DFT results

1. YFe2Si2 in I4/mmm, no. 139: DFT (PBEsol) net magnetic moment μ 0.00 μ_B/atom
2. HfTi3N2 in Amm2, no. 38, (0 0 1)-oriented surface: DFT (PBEsol) surface energy γ 2.54 J/m2
3. Zr3SnO8 in P-43m: DFT (r2SCAN) crystal elongation from the Wulff construction 1, flatness of the Wulff polyhedron 1, fraction of the Wulff shape covered by the predominant {hkl} family 57 %, Wulff-averaged surface energy 1.352 J/m2, formation energy ΔEf for a 5 nm crystallite -3.105 eV per atom, Wadell sphericity of the Wulff polyhedron 0.94
4. SmGaTe2 in P2_1/m, no. 11, (1 0 1)-oriented surface: r²SCAN+rVV10 (remark: about 0.4 eV less on a face of like energy; 4f levels left out) CBM depth below vacuum (semi-local functional) 3.84 eV, IE (semilocal DFT) 4.75 eV